DFT results

Within DFT-r2SCAN, CaZn2AlSi in I-4m2 is found to have an a-axis lattice constant of 4.019 Å, a lattice constant c of 11.22 Å, a mass density of 4.140 g/cm^3, a mean NN distance of 2.620 Å and a min. internuclear distance of 2.444 Å.
Within DFT-r2SCAN, PtPd₁₁Hf₂₀ in I4/mmm, No. 139 is found to have an a-axis lattice constant of 6.537 Å and a lattice constant c of 28.58 Å.
Within DFT-r2SCAN, Ca₂Br₃Cl in Pm, No. 6 is found to have an a-axis lattice constant of 6.512 Å, a unit cell dimension b of 4.297 Å and a lattice constant c of 6.829 Å.
B substituting for Cu (5-fold site) in alpha-Cu3V2O8 (1 in 6) was studied in DFT-r2SCAN, where its a-axis lattice constant equals 5.104 Å, its unit cell dimension b equals 5.373 Å, its lattice constant c equals 6.606 Å, its average distance from the dopant site to its 5 nearest neighbors equals 1.957 Å and its volume change per atom equals 0.490 %.
Within DFT-PBEsol, a (110)-oriented slab of PtGdSi (about 7 Å thick) is found to have an a-axis lattice constant of 5.785 Å, a unit cell dimension b of 14.30 Å, a mean NN distance of 2.547 Å and a vertical distance between the top and bottom atoms of 5.737 Å.
Nb₂Ta₄HfC₇ in P-1, No. 2 was studied in DFT-r2SCAN, where its a-axis lattice constant equals 3.174 Å, its unit cell dimension b equals 7.103 Å and its lattice constant c equals 7.784 Å.
Within DFT-r2SCAN, potassium trichloride in P-1, No. 2 is found to have an a-axis lattice constant of 5.465 Å, a unit cell dimension b of 6.135 Å, a lattice constant c of 7.875 Å, a mass density of 1.878 g/cm^3, a mean NN distance of 2.481 Å and a min. internuclear distance of 2.167 Å.
Cu₂BaSb₂Se₆ in P-1, No. 2 was studied in DFT-r2SCAN, where its a-axis lattice constant equals 6.132 Å, its unit cell dimension b equals 7.368 Å and its lattice constant c equals 8.769 Å.